Simulation summary

MoSi2 (I4/mmm), Mn on Si's site, rich limits set by the pure elements or spontaneous vacancies, ignoring other compounds
functional: r²SCAN
remark: not checked against measurements; may not be converged with the cell's size
defect formation energy of dissolved Mn, Mo-rich chemical potentials, bulk Mn reference: 0.60 eV
defect formation energy of dissolved Mn, Si-rich chemical potentials, bulk Mn reference: 1.31 eV

NiAl (Pm-3m), Re on Al's site
functional: PBEsol on r2SCAN geometries
remark: not checked against measurements
defect formation energy of dissolved Re, chemical potentials fixed by bulk Re and bulk Al: 2.66 eV

RhSi (Pnma), interstitial Cr
functional: r²SCAN
remark: not checked against measurements
E_sol(Cr) vs. bulk Cr: 3.25 eV

AlCV2 (#194), Rh_i
functional: RPBE on r2SCAN geometries
remark: not checked against measurements
E_sol(Rh) vs. bulk Rh: 1.92 eV

a-GeS2, one N2 molecule, deepest energy well in a single cell, centered 3.32 Å from the closest atom of the undisturbed matrix, with a closest contact of 3.13 Å between N and S
functional: r2SCAN on r2SCAN+rVV10 geometries
remark: not checked against measurements; a learned potential made the glass
binding energy of the dissolved species in the host (free gas as zero, negative if bound): 0.01 eV

Ni2Si (Pnma), interstitial Ta
functional: PBEsol on r2SCAN geometries
remark: not checked against measurements; the whole cell distorts, so it may depend on the cell's size; it pushes an atom of Ni off its site
E_sol(Ta) vs. bulk Ta: 3.98 eV

B2Zr (#191), Pd_B
functional: r²SCAN
remark: not checked against measurements; may not be converged with the cell's size
defect formation energy of dissolved Pd, chemical potentials fixed by bulk Pd and bulk B: 3.90 eV

an extra Ag atom in organosilicate glass (SiCOH) with one methyl group to three Si, charge +2, Fermi level at mid-gap, mean over cells' lowest sites
functional: r²SCAN
remark: not checked against measurements; the glass is a bond-switching model
incorporation energy with respect to bulk Ag: 5.82 eV
solution energy relative to a free Ag atom: 2.95 eV

W2C (P-31m), Cl trapped at a vacancy of C, the lowest of the inequivalent C sites, Cl next to 6 W and 7 C, including the vacancy's formation, Cl taken from Cl2 gas, removed C referred to the pure element
functional: r2SCAN+rVV10 on rescaled r2SCAN geometries
remark: not checked against measurements
solution energy without ZPE correction: 4.23 eV
E_sol incl. r2SCAN ZPE: 4.27 eV

AuAl2 (Fm-3m), Zn on Au's site
functional: optB86b-vdW on r2SCAN geometries
remark: not checked against measurements
defect formation energy of dissolved Zn, chemical potentials fixed by bulk Zn and bulk Au: 1.43 eV

CNTi2 (#141), Bi_N, ordered alloy
functional: r²SCAN
remark: not checked against measurements
E_sol(Bi) vs. bulk Bi and N2: 11.91 eV

Al3Ni2 (#164), bound B–vacancy pair, with the vacancy on the Al site,, symmetry-distinct Al site of lowest energy, 6 B–Ni and 6 B–Al contacts, vacancy creation included, B via conversion of B2H6 to H2, elemental Al reservoir
functional: r2SCAN+rVV10 on rescaled r2SCAN geometries
remark: not checked against measurements
solution energy without ZPE correction: 2.10 eV
E_sol incl. r2SCAN ZPE: 1.71 eV

amorphous Mo2C with one added Re atom, atom relaxed after insertion at the largest voids, unweighted mean over sites
functional: RPBE on r2SCAN geometries
remark: not checked against measurements; a learned potential made the glass
incorporation energy with respect to bulk Re: 1.26 eV

AlIr (#221), Ru_Al
functional: r²SCAN
remark: not checked against measurements; the ideal crystal is unstable in this method
defect formation energy of dissolved Ru, chemical potentials fixed by bulk Ru and bulk Al: 3.94 eV

extra rhodium atom in CH2-bridged organosilicate glass (SiCOH) with a CH2 bridge fraction of 0.25, charge state +3, EF at midgap, averaged over the lowest-energy site of each cell
functional: r²SCAN
remark: not checked against measurements; the glass is a bond-switching model
incorporation energy with respect to bulk Rh: 11.00 eV
solution energy relative to a free Rh atom: 5.59 eV

Al3Ru2 (#139), Sb_Al, most favorable crystallographically distinct site, rich conditions limited only by the pure elements or spontaneous vacancies, no other intermetallics or compounds included
functional: RPBE on r2SCAN geometries
remark: not checked against measurements
defect formation energy of dissolved Sb, Ru-rich chemical potentials, bulk Sb reference: 0.17 eV
defect formation energy of dissolved Sb, Al-rich chemical potentials, bulk Sb reference: 1.29 eV